crystal & space group & case & method & remark & result \\
\hline
gas-phase reaction SiMe3(NEt2) + H2O → SiMe2(NEt2)(OH) + CH4 & - & - & ωB97M(2)//PBE0-D3(BJ) & not checked against measurements; the barrier from the reactants' complex may be much higher & one-step activation enthalpy at 298 K relative to the separated reactants 188.8 kJ/mol \\
an isolated pair of neutral Mn and Lu atoms & - & lowest electronic state found, relative to the separate atoms & scalar-relativistic r²SCAN & not checked against measurements & E$_{int}$ at R = 0.3 Å 9792.1 eV; E$_{int}$ at R = 0.35 Å 6500.7 eV; E$_{int}$ at R = 0.4 Å 4396.4 eV; E$_{int}$ at R = 0.45 Å 3040.4 eV; E$_{int}$ at R = 0.5 Å 2159.4 eV; E$_{int}$ at R = 0.6 Å 1157.8 eV \\
clean Mo(110) surface & - & reaction Hf(NMe2)4 → C8H23HfN4* + H* (by C-H scission; Hf(NMe2)4 = tetrakis(dimethylamido)hafnium) at a full inhibitor layer of bis(dimethylamino)dimethylsilane (bound by SiMe2(NMe2)2 → SiC6H17N2* + ½ H2; 2.0 per nm²), less one molecule per cell,, simulation cell cross-section 1.54 nm² & r²SCAN+rVV10 & an unconfirmed saddle; the inhibitors move aside, over an unknown barrier & TS bond length of the reacting C–H pair 1.50 angstrom; TS bond length of the reacting H–Mo pair 1.82 angstrom; TS bond length of the reacting C–Mo pair 2.47 angstrom \\
amorphous In-Ga-Zn-O (In:Ga:Zn = 4:1:1) & - & In atom (bonded to 5 O; to 6 O without the defect; 2.57 Å from the defect) at an O vacancy (charge +2; the missing O was bonded to 3 In and 1 Zn; nearest metals In at 2.4 Å, In at 2.6 Å, Zn at 2.6 Å, In at 2.7 Å and In at 3.3 Å) & LAK on r²SCAN geometries & such values missed their lab check, which had only other elements; a learned potential made the glass & ¹¹⁵In quadrupole coupling C_Q (eQV_zz/h) 348 MHz \\
dehydrated amorphous SiO$_2$ with strained, exposed Si sites and 1.4 free OH/nm² & - & O atom (bonded to C, and to Si of the surface) of intact adsorbed acetone, surface coverage 0.69 nm⁻² & r²SCAN ΔSCF on r²SCAN+rVV10 geometries & its lab check passed, but had no case like this; one small patch, and a learned potential made the glass; the surface is metastable, as it has a lower form; at best metastable, as a reacted form is lower; less sure, as electrons probably drifted into a level that the hole pulls down & O 1s XPS peak position on a binding-energy scale zeroed at the adsorbate-free surface's vacuum level and calibrated with one measured line 540.33 eV; XPS chemical shift of O 1s from the substrate component 2.16 eV; final-state relaxation term in BE(O 1s) − BE(substrate O 1s) -0.20 eV \\
gaseous RuH2 & - & name: ruthenium dihydride & ωB97M-V without VV10//ωB97X-D3(BJ) & - & μ$_{tot}$ 3.13 D \\
4H-SiC & P63mc & As on Si's site next to a vacancy of Si, in the lowest form on its migration path & DD-r²SCAN & a rival form or path lies close; the supercell may bias an open shell's anisotropy; not checked against measurements & lowest principal value of the elastic dipole tensor for q = -2, E$_F$ = E$_{VBM}$ (positive = expansive) 3.1 eV; intermediate principal value of the force dipole tensor (elastic dipole, positive for dilation of the crystal) in the -2 charge state, E$_F$ at the valence band top 7.5 eV; most positive principal value of the elastic dipole tensor for charge state -2, Fermi level pinned at the VBM (positive for an expansive defect) 14.7 eV \\
Lu-Nb co-doped Pbcn HfO$_2$ (6.25 cat.% Lu, 6.25 cat.% Nb) & - & σ = 0, single SQS configuration, Hf$_{28}$Lu$_2$Nb$_2$O$_{64}$ & LDA & not checked against measurements & energy above the polar orthorhombic phase (Pca2_1) 119.5 meV per formula unit \\
Ru & P6$_3$/mmc, #194 & hydrogen atoms inserted at random interstitial positions, defect-to-lattice-site ratio 6.2:100 & PBEsol & - & typical d$_{NN}$(H–H) 3.07 angstrom; typical distance d(H–Ru) to the closest Ru atom 1.91 angstrom; typical d$_{NN}$(Ru–Ru) 2.61 angstrom \\
wurtzite GaN alloyed with B at 4.17% of the cation sites & - & single-domain (0001) epitaxial film, -1% biaxial strain, alloy modeled by one Ga$_{46}$B$_2$N$_{48}$ SQS & PBEsol & not checked against measurements & elastic stiffness constant C$_{11}$ 371 GPa; elastic stiffness constant C$_{12}$ 145 GPa; elastic stiffness constant C$_{13}$ 99 GPa; elastic stiffness constant C$_{33}$ 413 GPa; elastic stiffness constant C$_{44}$ 93 GPa \\
N_O in a-InGaZnO$_4$ & - & charge 0, with N bonded to Zn at 1.93 Å, Ga at 1.97 Å, In at 2.13 Å & r²SCAN & a learned potential made the glass & AIM charge q(N) of that atom -1.11 e \\
cobalt silicide CoSi$_2$ & Fm-3m, #225 & substrate-free layer, 0.61 nm thick, parallel to the (111) plane, slab of 6 atomic layers cleaved to leave Si 0.77 Å above the underlying Co plane on each face, upper face carrying an ordered array of 8.2 H adatoms per nm² & PBEsol on rescaled r²SCAN geometries & not checked against measurements & energy of adsorption per hydrogen atom from 1/2 H$_2$, negative when bound, neglecting zero-point vibrations -0.46 eV \\
alpha-quartz GeO$_2$ & - & ruthenium interstitial (Ru$_\text{i}$) & r²SCAN with HSE06 band edges & a lower state may be missing; less sure for a partly filled d or f shell; a charge may not be stable; an unsure finite-size correction; the carriers may be the host's own; the host's gap may be too narrow & E(5+/4+) - E$_{VBM}$ 0.17 eV; E$_{CBM}$ - E(5+/4+) 5.32 eV \\
gas-phase dissociation TeHPh → TeH + Ph & - & - & CCSD(T)//ωB97X-D3(BJ) & not checked against measurements & bond dissociation energy (BDE) at 0 K 2.68 eV \\
bare Ta(110) & - & etch step HF(g) → F (on 3 Ta) + H (on 3 Ta) (HF breaking its H-F bond), 1.23 nm² cell & r²SCAN+rVV10 & - & zero-point vibrational energy correction to the adsorption energy before reaction 0 eV; zero-point energy correction to the reaction energy, from separated reactants to product -0.02 eV \\
monoclinic Ga$_2$O$_3$ & - & phosphorus at the gallium position (P$_\text{Ga}$), 4i site, CN = 4 (O), mean d = 1.85 Å & r²SCAN with HSE06 band edges + a hydrogenic model with r²SCAN's band mass & the host's gap may be too narrow & E(2+/+) - E$_{VBM}$ 4.08 eV; E$_{CBM}$ - E(2+/+) 0.12 eV; E(+/0) - E$_{VBM}$ 4.17 eV; donor ionization energy (+/0) 0.03 eV \\